Calculated properties

| Crystal | Case | Theory | Remark | Free-surface segregation energy from a substitutional site in bulk Ru (negative if bound) (solute left where the cleavage finds it) [eV] |
|---|---|---|---|---|
| nickel at the (10-13)[1-210] symmetric tilt grain boundary in hcp ruthenium | one solute atom per 0.67 nm² | r2SCAN meta-GGA | not checked against measurements; the host has moments that may be an artifact | -0.65 |